DFT results

* CsMgH₂F in P4/mmm: r2SCAN static dielectric constant ε0 11.7
* CsPdO₆Br in P312: PBEsol static dielectric constant ε0 8.9
* Zn₄SbPN₆ in Cm: PBEsol static dielectric constant ε0 12.2
* Ag₂ZnSiSe₄ in Pc: PBEsol (remark: doubtful) static dielectric constant ε0 10.9
* SrNa₆F₈ in R3̄: r2SCAN static dielectric constant ε0 5.6
* NaAlSe2 in I-42d: PBEsol static dielectric constant ε0 8.5
* lanthanum aluminate in R3̄: PBEsol static dielectric constant ε0 22.3; vs experiment: LaAlO3 (phase not stated): static permittivity = 25 (at microwave frequencies)
* Li₃Ba₂SrP₃ in R32: r2SCAN (remark: doubtful) static dielectric constant ε0 20.9